Simulation summary

| crystal | symmetry | method | remark | enthalpy of formation [eV/atom] |
|---|---|---|---|---|
| tetragonal RuSr2S4 | I4/mmm | GGA-PBEsol | - | -1.18 |
| monoclinic PtSn2TiTe8 | Cm | rev-vdW-DF2 | - | -0.32 |
| V6Ga2C | I4/mmm | r²SCAN | - | -0.34 |
| tetragonal MnSmSi | P4/nmm | MACE-MPA-0 (machine-learned potential) | - | -0.56 |
| trigonal CdBa2S3 | P-3m1 | HSE | - | -1.67 |
| rhombohedral Al2GaB2As5 | R3m | r2SCAN+D3(BJ) | - | -0.17 |
| trigonal Al2InN2As | P3m1 | GGA-PBEsol | - | -0.37 |
| trigonal ZrPd3SSe4 | P3m1 | LDA | doubtful: it includes the strain energy of another functional's geometry | -0.53 |
| monoclinic C6H6N2OS2 | P21 | HSE06+D3(BJ) | doubtful: it includes the strain energy of another functional's geometry | -0.08 |
| hexagonal AlSe2 | P63/mmc | r2SCAN+D3(BJ) | - | -0.50 |
| orthorhombic LaBaNO | Pca21 | HSE | - | -2.00 |
| trigonal CaRbSbBr6 | P312 | GGA-PBEsol | - | -1.51 |
| hexagonal Lu2AsTe | P-6m2 | PET-OMAD-S (machine-learned potential) | - | -1.21 |
| orthorhombic CH3Cl | Cmc21 | r2SCAN+D3(BJ) | - | -0.33 |
| orthorhombic AlCoRuTi | Pmmm | RPA@PBEsol | doubtful: it includes the strain energy of another functional's geometry | -0.63 |
| tetragonal Al3Ti5 | I4/mcm | GAM | - | -0.30 |
| monoclinic Zn4Au2Sc3 | C2/m | r2SCAN+SOC | - | -0.61 |
| Na2LiWO3F3 | R3 | LDA | doubtful: it includes the strain energy of another functional's geometry | -2.86 |
| Pt4PdFe7 | P-1 | PET-OMat-S (machine-learned potential) | - | -0.11 |
| rhombohedral SnAsS3 | R-3 | rev-vdW-DF2 | - | -0.23 |
| tetragonal PbCdCu2Te4 | I-42m | PBEsol+D3 | doubtful: it includes the strain energy of another functional's geometry | -0.07 |
| monoclinic Ag3Rb2KO6 | C2/m | BLYP+D3 | doubtful: it includes the strain energy of another functional's geometry | -0.86 |
| orthorhombic WVO4 | Pmn21 | r²SCAN | doubtful | -2.25 |
| orthorhombic Zn3IrTa4 | Pmmm | SevenNet-0 (machine-learned potential) | - | -0.16 |
| V12Ga2SiGe | Fm-3 | GGA-PBEsol | - | -0.32 |
| tetragonal FeLuNO | P4/mmm | rSCAN | doubtful: it includes the strain energy of another functional's geometry | -1.70 |
| rhombohedral zinc indium selenide (ZnIn2Se4) | R3m | rev-vdW-DF2 | - | -0.50 |
| tetragonal GaZr4Si | I422 | r2SCAN+SOC | - | -0.69 |
| tetragonal MgCuAgSiSe4 | I-4 | HSE | - | -0.66 |
| triclinic ZnCdMg2S4 | P1 | GGA-PBEsol | doubtful: it relaxed to a cell whose proportions differ from the given one's by over 8% | -1.07 |
| trigonal Ga3In3P5As | P3m1 | r²SCAN | - | -0.41 |
| RuIrNi4Si6 | Pmm2 | r²SCAN | - | -0.47 |